trigonal Ge₂Sb₂Te₅ (0001) on triclinic CaGe₂O₅ (101̄) by r²SCAN+rVV10 with HSE06 band edges -> valence band discontinuity ΔE_v (positive if higher in Ge₂Sb₂Te₅) 2.91 eV, conduction band discontinuity ΔE_c (positive if higher in Ge₂Sb₂Te₅) -1.43 eV
rhombohedral LiRhO₂ (0001) on paraelectric BaAl₂O₄ (0001) by r²SCAN+rVV10 with HSE06 band edges -> valence band discontinuity ΔE_v (positive if higher in LiRhO₂) 2.85 eV, conduction band discontinuity ΔE_c (positive if higher in LiRhO₂) 0.60 eV
tetragonal AlGaAs₂ (100) [zincblende (110)] on cubic ZnSe (110) by r²SCAN+rVV10 (remark: not checked against measurements) -> valence band discontinuity ΔE_v (positive if higher in AlGaAs₂) 0.78 eV, conduction band discontinuity ΔE_c (positive if higher in AlGaAs₂) 0.38 eV
I41/amd GdVO4(100) on P-31m InSiTe3(0001) by r²SCAN+rVV10 with HSE06 band edges (remark: 4f levels left out) -> valence band discontinuity ΔE_v (positive if higher in GdVO₄) -3.12 eV, conduction band discontinuity ΔE_c (positive if higher in GdVO₄) 0.46 eV
tetragonal AlInP₂ (100) [zincblende (110)] on tetragonal AlGaAs₂ (112) [zincblende (110)], fit 4 by r²SCAN+rVV10 with HSE06 band edges (remark: not checked against measurements) -> valence band discontinuity ΔE_v (positive if higher in AlInP₂) -0.43 eV, conduction band discontinuity ΔE_c (positive if higher in AlInP₂) 0.00 eV
cubic ZnGa₂O₄ (110) on orthorhombic LaInO₃ (001) by r²SCAN+rVV10 with HSE06 band edges -> valence band discontinuity ΔE_v (positive if higher in ZnGa₂O₄) -0.79 eV, conduction band discontinuity ΔE_c (positive if higher in ZnGa₂O₄) -0.72 eV
Pa-3 RuS2(100) on P4mm PbTiO3(100) by r²SCAN+rVV10 with HSE06 band edges -> valence band discontinuity ΔE_v (positive if higher in RuS₂) -0.48 eV, conduction band discontinuity ΔE_c (positive if higher in RuS₂) -1.59 eV
orthorhombic CaTiO₃ (010) on orthorhombic PdS₂ (001) by r²SCAN+rVV10 with HSE06 band edges -> valence band discontinuity ΔE_v (positive if higher in CaTiO₃) -1.73 eV, conduction band discontinuity ΔE_c (positive if higher in CaTiO₃) 1.29 eV
monoclinic Y₂MoO₆ (010) on cubic GaN (110) by r²SCAN+rVV10 with HSE06 band edges -> valence band discontinuity ΔE_v (positive if higher in Y₂MoO₆) -1.78 eV, conduction band discontinuity ΔE_c (positive if higher in Y₂MoO₆) -1.45 eV
I-42d CuBSe2(101) on F-43m BN(110) by r²SCAN+rVV10 with HSE06 band edges -> valence band discontinuity ΔE_v (positive if higher in CuBSe₂) 3.10 eV, conduction band discontinuity ΔE_c (positive if higher in CuBSe₂) -0.35 eV
cubic GaP (110) on tetragonal CuAlS₂ (110) by r²SCAN+rVV10 with dielectric-dependent hybrid r²SCAN band edges (remark: not checked against measurements) -> valence band discontinuity ΔE_v (positive if higher in GaP) 0.66 eV, conduction band discontinuity ΔE_c (positive if higher in GaP) -0.47 eV
tetragonal AlInAs₂ (100) [zincblende (110)] on zinc-blende AlSb (100) by r²SCAN+rVV10 with HSE06 band edges -> valence band discontinuity ΔE_v (positive if higher in AlInAs₂) -0.60 eV, conduction band discontinuity ΔE_c (positive if higher in AlInAs₂) -0.75 eV